{"compound": "Sr3Sc4O9", "space_group": "R3", "method": "GW (G₀W₀@r2SCAN)", "calculated band gap [eV]": 5.55}
{"compound": "Ca3 Cu2 F2 O4", "space_group": "I4/mmm, tetragonal", "method": "HSE", "calculated band gap [eV]": 2.80}
{"compound": "Mo1 Pt3", "space_group": "P4/mmm, tetragonal", "method": "r²SCAN", "calculated band gap [eV]": 0.00}
{"compound": "Co1 Cu1 Pt2", "space_group": "Cmmm, orthorhombic", "method": "HSE", "calculated band gap [eV]": 0.00}
{"compound": "C12H16F6O6", "space_group": "P21212, orthorhombic", "method": "HSE", "calculated band gap [eV]": 7.07}
{"compound": "ZrP2S7", "space_group": "Fddd", "method": "HSE", "calculated band gap [eV]": 2.51}
{"compound": "F10 Pu1 Rb4", "space_group": "P4/m, tetragonal", "method": "HSE", "calculated band gap [eV]": 3.76}
{"compound": "C10H8N14Zn", "space_group": "P-1, triclinic", "method": "r2SCAN+rVV10", "calculated band gap [eV]": 2.75}
{"compound": "Bi2 Pd2 Sr1", "space_group": "P21/m, monoclinic", "observed": "Bi2 Pd2 Sr1 (CaBe2Ge2 type, P4/nmm): band gap 0 eV (a metal, no gap)", "method": "HSE", "calculated band gap [eV]": 0.00}
{"compound": "CoVO4", "space_group": "Cmcm", "method": "HSE", "calculated band gap [eV]": 3.11}
{"compound": "C2 In1 O6 Tl1", "space_group": "C2/c, monoclinic", "method": "HSE", "calculated band gap [eV]": 5.38}
{"compound": "N1 Pt1 Ti1 V2", "space_group": "P4/mmm, tetragonal", "method": "r²SCAN", "calculated band gap [eV]": 0.00}